DFT results

At the r²SCAN level, the (01-12) surface of La2Tc3O9 [P-3c1] shows a valence band maximum below the vacuum level of 3.5 eV. According to r²SCAN, O4Sc3 [P321] has a crystal density of 3.92 g/cc, an energy above the convex hull of competing phases of 80 meV per atom, a cohesive energy (E_coh) of 6.94 eV/atom and an electronic density of states at the Fermi level N(E_F) of 0.06 per eV per atom. According to r²SCAN, Ba2Ga2Se5 [Pbca] has a crystal density of 5.08 g/cc and a cohesive energy (E_coh) of 4.02 eV/atom. According to r2SCAN+rVV10, Zn2MnWS6 [P1] has a crystal density of 4.91 g/cc, an energy above the convex hull of competing phases of 67 meV per atom, a cohesive energy (E_coh) of 4.21 eV/atom and an electronic density of states at the Fermi level N(E_F) of 0.08 per eV per atom. According to HSE06, FNbO [P2/m] has a formation energy per atom of -2.7 eV/atom. According to r²SCAN, B2Ba2F14Si [R3] has a V/N of 14 A^3/atom. At the r²SCAN level, Ca2La4N6Ni3 [I4mm] shows a formation energy per atom of -1.1 eV/atom. According to r²SCAN, Nb2S [P4/nmm] has a V/N of 18 A^3/atom. At the r2SCAN+U level, a (10-14)-oriented FeMg2O6Ru surface [R3] (remark: may be polar) shows a surface energy γ of 1.4 J/m^2. According to HSE06, MgSrTe2 [I-42d] has a formation energy per atom of -1.3 eV/atom. According to AFQMC on cohesion (against r2SCAN), CuAl3As2Se2 [P-4m2] has a change in cohesive energy on going from DFT to auxiliary-field QMC of 0.04 eV/atom. According to r²SCAN, As4CrV3Zr4 [Pm] has a bulk modulus K of 139 GPa. At the r²SCAN level, BaCoN [Cmcm] shows a formation energy per atom of -0.5 eV/atom. According to r²SCAN, CCs4I3N [R3m] has a net spin moment of 0.0 Bohr magnetons per atom. According to r2SCAN+rVV10, AsTe2Tl [R-3m] has a crystal density of 7.33 g/cc, an energy above the convex hull of competing phases of 18 meV per atom and a cohesive energy (E_coh) of 2.73 eV/atom. According to r²SCAN, InN4NbW [Imm2] has a V/N of 12 A^3/atom. According to PBEsol, Fe3Ti2V [P6_3/mmc] has a bulk modulus K of 198 GPa. According to r²SCAN, HfN5NiY3 [C2/m] (remark: the magnetic order is undecided) has a maximum local magnetic moment of 0.16 μB, a volume magnetization μ_0M of 0.02 T and a magnitude of the spin polarization at the Fermi level of 24 %. According to r²SCAN, Er2O36Ru12Sr3 [P-3m1] has a bulk modulus K of 111 GPa. At the r2SCAN+rVV10 level, Au2SiTe5W [P-1] shows a V/N of 27 A^3/atom. According to r²SCAN, SrLaAl [P21/m] has a V/N of 36 A^3/atom. According to r2SCAN+U, a (100)-oriented potassium ferrite surface [Pna2_1] has a surface energy γ of 0.9 J/m^2. According to r²SCAN, Co5Fe3 [P4/mmm] has a magnetisation μ_0M computed with the r²SCAN functional of 2.33 T. As measured, MgGeO3 (Pnma) has a bulk modulus of 229 GPa (perovskite). According to r²SCAN, perovskite magnesium metagermanate [Pnma] has a bulk modulus K of 216 GPa.